- transition state in the aqueous cleavage of the Ge-Si bond of GeH2-Si on an edge of a ten-atom cage cut from silicon and capped with H, as on a (100) face, with Si elsewhere (a cluster model of SiGe) by HF2⁻, 3 further explicit waters, etchant at 1 mol/L, direct path with no adduct; at this point: Ge-F forms, Ge-Si breaks and H transfer: B3LYP-D4/C-PCM Ge-Si distance (bond to the leaving group) 3.683 Å, magnitude of the imaginary frequency 1231 cm-1, Ge-F distance (forming bond) 1.853 Å, angle between the forming bond and the bond to the leaving group 164 degrees
- second transition structure along the aqueous reaction pathway for water-induced Ge–Si scission in SiGe modeled as a Ge(OH)F2-SiH3 cluster, 3 further explicit waters, in pure water, associative path; at this point: Ge-Si breaks and H transfer: B3LYP-D4/C-PCM Ge-Si distance (bond to the leaving group) 2.663 Å, magnitude of the imaginary frequency 1180 cm-1
- the first intermediate in the aqueous cleavage of the Ge-Si bond of Ge(OH)2-Si on an edge of a ten-atom cage cut from silicon and capped with H, as on a (100) face, with Si elsewhere (a cluster model of SiGe) by HF2⁻, 3 further explicit waters, etchant at 1 mol/L, associative path; at this point: adduct: B3LYP-D4/C-PCM Ge-Si distance (bond to the leaving group) 2.398 Å, Ge-F distance (new bond) 2.105 Å, angle between the new bond and the bond to the leaving group 87 degrees
- second transition structure along the aqueous reaction pathway for water-induced Ge–Si scission in SiGe modeled as a GeH2(SiH3)-SiH3 cluster, 6 further explicit waters, in pure water, direct path with no adduct; at this point: 2 H transfers: B3LYP-D4/C-PCM Ge-Si distance (bond to the leaving group) 4.246 Å, magnitude of the imaginary frequency 694 cm-1
- the first transition state in the aqueous cleavage of the Ge-Si bond of GeH(SiH3)(OH)-SiH3 (a cluster model of SiGe) by water (helped by NH3), 3 further explicit waters, etchant at 1 mol/L, associative path; at this point: Ge-O forms and H transfer: B3LYP-D4/C-PCM Ge-Si distance (bond to the leaving group) 2.390 Å, magnitude of the imaginary frequency 653 cm-1, Ge-O distance (forming bond) 2.484 Å, angle between the forming bond and the bond to the leaving group 81 degrees
- the third transition state in the aqueous cleavage of the Ge-Si bond of Ge(SiH3)(OH)F-SiH3 (a cluster model of SiGe) by OH⁻, 3 further explicit waters, etchant at 1 mol/L, associative path; at this point: H transfer: B3LYP-D4/C-PCM Ge-Si distance (bond to the leaving group) 4.073 Å, magnitude of the imaginary frequency 1121 cm-1
- intermediate in the aqueous oxidation of the Ge-Si bond of GeH2(OH)-SiH3 (a cluster model of SiGe) by H2O2 with F⁻, 3 further explicit waters, etchant at 1 mol/L, its parts already together, multistep oxidation; at this point: with the bond whole: B3LYP-D4/C-PCM Ge-Si distance (bond to the leaving group) 2.416 Å
- the second transition state in the aqueous cleavage of the Ge-Si bond of GeH2-Si on an edge of a ten-atom cage cut from silicon and capped with H, as on a (100) face, with Si elsewhere (a cluster model of SiGe) by water, 3 further explicit waters, in pure water, direct path with no adduct; at this point: H transfer: B3LYP-D4/C-PCM Ge-Si distance (bond to the leaving group) 4.386 Å, magnitude of the imaginary frequency 742 cm-1